First-principles data

DFT-r2SCAN gives BaNi2In9 (P6/mmm, no. 191) a V/N of 24 Å³/atom. DFT-r2SCAN gives Ti3Ni4Bi2Sb2 (I-42m, no. 121) a V/N of 19 Å³/atom. DFT-r2SCAN predicts that La4ZnGa2 (R-3m, no. 166) has a V/N of 29 Å³/atom. r²SCAN+rVV10 gives Cs2Pm2ZrSe6 (C2/m) a V/N of 34 Å³/atom. DFT-r2SCAN gives CrPd9Bi2 (P4/mmm, no. 123) a V/N of 16 Å³/atom. r²SCAN+rVV10 predicts that Tl4US4 (C2/m) has a V/N of 28 Å³/atom. DFT-r2SCAN gives YPd2Ga2 (P4/nmm, no. 129) a V/N of 18 Å³/atom. r²SCAN+U gives BaV7O9 (P4/mmm, no. 123) a V/N of 11 Å³/atom. DFT-r2SCAN predicts that EuZnAsH (P3m1, no. 156) has a V/N of 18 Å³/atom. r²SCAN+rVV10 gives GdGePO (R-3m) a V/N of 19 Å³/atom. DFT-r2SCAN predicts that Ca4NdO(BO3)3 (Cm, no. 8) has a V/N of 13 Å³/atom. DFT-r2SCAN gives CrFePd4 (P4/mmm, no. 123) a V/N of 14 Å³/atom. DFT-r2SCAN gives Cu3Au12Al (P4/mmm) a V/N of 16 Å³/atom. r²SCAN+U+rVV10 predicts that MnInBr3 (Pnma, no. 62) has a V/N of 28 Å³/atom. DFT-r2SCAN gives TaNiB (Cmcm, no. 63) a V/N of 11 Å³/atom. DFT-r2SCAN predicts that MgScTiS4 (Imma, no. 74) has a V/N of 21 Å³/atom. DFT-r2SCAN gives Ca3Zn2Ga4 (C2/m, no. 12) a V/N of 21 Å³/atom. DFT-r2SCAN gives BaMgGa3 (Cmcm, no. 63) a V/N of 26 Å³/atom. DFT-r2SCAN gives Y2Ni5C3 (P4/mbm, no. 127) a V/N of 13 Å³/atom. r²SCAN+rVV10 gives Cs6SF4 (Cmcm, no. 63) a V/N of 30 Å³/atom. DFT-r2SCAN predicts that Au4GaGe (P4/mmm) has a V/N of 19 Å³/atom. r²SCAN+U predicts that LiAgPuCl6 (P-31c, no. 163) has a V/N of 25 Å³/atom. DFT-r2SCAN gives MgAg3Ga2 (Cmmm) a V/N of 17 Å³/atom. DFT-r2SCAN gives V3Al7 (C2/m, no. 12) a V/N of 15 Å³/atom.